hexagonal MgAuIn in P-62m / r²SCAN / density of states at the Fermi level: 0.30 per eV per atom
tetragonal LaCoNiP2 in I-4m2 / r²SCAN / magnitude of the Co quadrupole coupling constant: 30.2 MHz / highest nuclear quadrupole resonance frequency of cobalt: 6.48 MHz / EFG tensor eigenvalue Vzz for Ni: -2.00 ×10²¹ V/m² / EFG asymmetry (Ni): 0.00 / magnitude of the Ni quadrupole coupling constant: 7.83 MHz / highest nuclear quadrupole resonance frequency of nickel: 3.92 MHz
C14H24Cl12MnN8Nb6 in Fm-3m / r²SCAN + spin-orbit coupling / Mn orbital magnetic moment (spin quantization axis along a): -0.003 μB
KAg2MnCl6 in P1 / r²SCAN+U+rVV10 / 4d-projected local density of states at the Fermi level per eV per silver atom: 0.37 / 3d-projected local density of states at the Fermi level per eV per manganese atom: 0.038 / 3p-projected local density of states at the Fermi level per eV per chlorine atom: 0.18
orthorhombic RhPdAuSn in Pmmm / r²SCAN / rigidity modulus: 56.4 GPa / Young's modulus E: 153 GPa / Poisson's ratio σ: 0.35 / D_calc: 13.3 g cm⁻³ / bulk modulus −V(∂P/∂V): 172 GPa / Ranganathan–Ostoja-Starzewski anisotropy index: 0.74
monoclinic Cs2HgF in C2/m / r²SCAN+rVV10 / n(Cs 5p) per atom summed over filled states: 6.0 / mean energy of the filled cesium 5p states measured from the Fermi level: -10.54 eV / n(Hg 5d) per atom summed over filled states: 10 / mean energy of the filled mercury 5d states measured from the Fermi level: -7.67 eV / n(F 2p) per atom summed over filled states: 5.9 / mean energy of the filled fluorine 2p states measured from the Fermi level: -5.47 eV
CaIn5Ga in P4/mmm / r²SCAN / L* value: 89 / CIELAB a*: 2 / CIELAB b*: 0.00 / chroma C*: 2
monoclinic PuV3O9 in C2/c / r²SCAN+U / mean atomic volume: 19.2 A^3/atom
monoclinic Cu2CoF6 in C2/m / r²SCAN+U / electron effective mass: 17.00 mₑ
cubic LaMgRh4 in F-43m / r²SCAN / L* value: 82 / CIELAB a*: 4 / CIELAB b*: 3 / chroma C*: 5
In5Al in I4/mcm / r²SCAN / ⟨q_Bader⟩(In): -0.04 e / ⟨q_Bader⟩(Al): 0.19 e
triclinic C10H9ClO3 in P-1 / r²SCAN+rVV10 / hole effective mass at 13° from [1−1−1]: 2.6 mₑ / hole effective mass at 27° from [101]: 8.3 mₑ / hole effective mass at 21° from [110]: 32 mₑ
tetragonal FrAuH3 in I4/mmm / r²SCAN shifted to the HSE06 gap / threshold energy for direct absorption of 1 per micrometer: 4.00 eV / calculated blueshift of the absorption onset from the bandgap: 0.23 eV / threshold energy for direct absorption of 10 per micrometer: 4.02 eV / α_dir(589 nm): 0.00 per μm / maximum theoretical PV efficiency for a 0.5-micrometer-thick absorber (direct absorption only): 0.0 %
CrRh2Ir5 in I4/mmm / r²SCAN / real part of the dielectric function at 633 nm: -21 / imaginary part of the dielectric function at 633 nm: 42
cubic MnRuIrAl in F-43m / r²SCAN / bulk modulus K: 230 GPa
Ba3RhIn in C2/m / r²SCAN / imaginary part of the dielectric constant due to interband transitions at 0.5 eV: 35 / imaginary part of the dielectric constant due to interband transitions at 0.75 eV: 28 / imaginary part of the dielectric constant due to interband transitions at 1 eV: 24 / imaginary part of the dielectric constant due to interband transitions at 1.25 eV: 18 / imaginary part of the dielectric constant due to interband transitions at 1.5 eV: 18 / imaginary part of the dielectric constant due to interband transitions at 2 eV: 13
monoclinic Ba2Co(OH)6 in P2_1/c / r²SCAN+U / ⟨q_Bader⟩(Ba): 1.63 e / ⟨q_Bader⟩(Co): 1.40 e / ⟨q_Bader⟩(O): -1.31 e / ⟨q_Bader⟩(H): 0.54 e
monoclinic V8Mn2Fe in C2/m / r²SCAN / n(V 3d) per atom summed over filled states: 4.0 / mean energy of the filled vanadium 3d states measured from the Fermi level: -1.73 eV / n(Mn 3d) per atom summed over filled states: 5.9 / mean energy of the filled manganese 3d states measured from the Fermi level: -2.02 eV / n(Fe 3d) per atom summed over filled states: 6.8 / mean energy of the filled iron 3d states measured from the Fermi level: -2.41 eV
BaTi8O16 in C2/c / r²SCAN+U / magnetization M: 0.00 Bohr magnetons per atom
orthorhombic SrCaGaSn in Amm2 / r²SCAN / imaginary part of the dielectric constant due to interband transitions at 0.5 eV: 4.5 / imaginary part of the dielectric constant due to interband transitions at 0.75 eV: 6.9 / imaginary part of the dielectric constant due to interband transitions at 1 eV: 6.5 / imaginary part of the dielectric constant due to interband transitions at 1.25 eV: 12 / imaginary part of the dielectric constant due to interband transitions at 1.5 eV: 16 / imaginary part of the dielectric constant due to interband transitions at 2 eV: 18
tetragonal V2CrIr2CuAl2 in P-4m2 / r²SCAN / density of states at the Fermi level: 0.39 per eV per atom
monoclinic MnRhTiS4 in Cm / r²SCAN / second-order elastic constant C11: 119 GPa / second-order elastic constant C12: 45.4 GPa / second-order elastic constant C13: 48.6 GPa / second-order elastic constant C22: 157 GPa / second-order elastic constant C23: 53.3 GPa / second-order elastic constant C33: 145 GPa
monoclinic WO2(SeO3) in Cc / r²SCAN / E_f: -1.58 eV per atom
tetragonal Pd2TiGe in I4/mmm / r²SCAN / density of states at the Fermi level: 0.28 per eV per atom